Computed values

When a (011̄2) slab of Y₅N₄ (P3̄m1) is calculated with DFT (LDA), the surface energy per unit area is 1.36 J/m2.

We ran DFT (r2SCAN) on the (10-10) surface of C40 TaSi2 (P6422) and found that its surface energy per unit area is 2.40 J/m2.

When a (112̄0) slab of Sn₆SiO₈ (P6₃mc) is calculated with DFT (r2SCAN), the surface energy per unit area is 0.31 J/m2.

We ran r2SCAN+rVV10 on a (202̄1) slab of NaZn₄Sb₃ (P6₃/mmc) (remark: perhaps lowered by a distortion) and found that its surface energy per unit area is 0.50 J/m2.

We ran DFT (r2SCAN) on a (221) slab of L12 TiRh₃ and found that its surface energy per unit area is 2.52 J/m2.

We ran r2SCAN+rVV10 on a (011) slab of CuAsTe (Pnma) and found that its surface energy per unit area is 0.50 J/m2.

We ran r2SCAN+rVV10 on the (01-18) surface of Bi2SeS2 (R3m) and found that its surface energy per unit area is 0.41 J/m2.

When a (0001) slab of Y₂Ir₃Si (R3̄m) is calculated with DFT (r2SCAN), the surface energy per unit area is 1.74 J/m2.

We ran DFT (r2SCAN) on a (100) slab of bcc Hf and found that its surface energy per unit area is 1.64 J/m2.

We ran r2SCAN+U on the (100) surface of Sr2NiUO6 (P21/c) and found that its surface energy per unit area is 1.06 J/m2.

When a (001) slab of CsZn₄P₃ (P4/mmm) is calculated with r2SCAN+rVV10 (remark: may be polar), the surface energy per unit area is 0.98 J/m2.

We ran DFT (r2SCAN) on a (111) slab of Mo₃Fe₃C (Fd3̄m) and found that its surface energy per unit area is 2.45 J/m2.

When a (112) slab of CaLaMgTaO₆ (P2₁) is calculated with DFT (r2SCAN), the surface energy per unit area is 1.33 J/m2.

When a (101̄1) slab of La₃ZnCrS₇ (P6₃) is calculated with DFT (r2SCAN) (remark: may be polar), the surface energy per unit area is 0.70 J/m2.

We ran DFT (r2SCAN) on a (110) slab of Sc₄Ni₃Al₁₆ (P4/mmm) (spin polarization neglected) and found that its surface energy per unit area is 1.51 J/m2.

When the (310) surface of CaAs2 (I4122) is calculated with DFT (r2SCAN) (remark: perhaps lowered by a distortion), the surface energy per unit area is 0.33 J/m2.

When a (021) slab of LiMnVO₄ (Cmcm) is calculated with r2SCAN+U, the surface energy per unit area is 0.74 J/m2.

When a (110) slab of CuCdGaS₃ (C222₁) is calculated with DFT (r2SCAN), the surface energy per unit area is 0.51 J/m2.

We ran DFT (r2SCAN) on a (041) slab of BaMg₅Au₃ (Cmcm) and found that its surface energy per unit area is 0.76 J/m2.

We ran r2SCAN+U on a (101̄4) slab of MnTiO₃-II and found that its surface energy per unit area is 1.28 J/m2.

We ran r2SCAN+rVV10 on the (20-1) surface of Y5Te8 (C2/m) and found that its surface energy per unit area is 0.51 J/m2.

We ran DFT (r2SCAN) on the (111) surface of NiZn4 (P213) (no spin) and found that its surface energy per unit area is 1.21 J/m2.

We ran DFT (r2SCAN) on a (110) slab of CsSH (I4/m) and found that its surface energy per unit area is 0.16 J/m2.

When a (311̄) slab of Fe₈Ga₂Si (C2/m) is calculated with DFT (r2SCAN), the surface energy per unit area is 1.97 J/m2.

When a (105) slab of AgZnInTe₃ (I4̄2d) is calculated with DFT (r2SCAN) (remark: perhaps lowered by a distortion), the surface energy per unit area is 0.31 J/m2.

We ran DFT (r2SCAN) on a (212) slab of YWN₂ (Pnma) and found that its surface energy per unit area is 1.95 J/m2.

We ran DFT (r2SCAN) on a (001) slab of MnCu (P4/mmm) and found that its surface energy per unit area is 1.81 J/m2.

When a (110) slab of Zr₂FeNi₆ (C2/m) is calculated with DFT (r2SCAN), the surface energy per unit area is 2.38 J/m2.

When a (001) slab of Sr₂Ca₂Bi₂O (I4/mmm) is calculated with DFT (r2SCAN), the surface energy per unit area is 0.37 J/m2.

We ran DFT (r2SCAN) on a (011̄2) slab of dolomite-type MnSn(BO₃)₂ and found that its surface energy per unit area is 0.96 J/m2.

We ran DFT (r2SCAN) on a (111) slab of Cu₂Te₃ (C2/m) (remark: perhaps lowered by a distortion) and found that its surface energy per unit area is 0.17 J/m2.

We ran DFT (r2SCAN) on a (101̄0) slab of NbVGeC (P3̄m1) and found that its surface energy per unit area is 1.80 J/m2.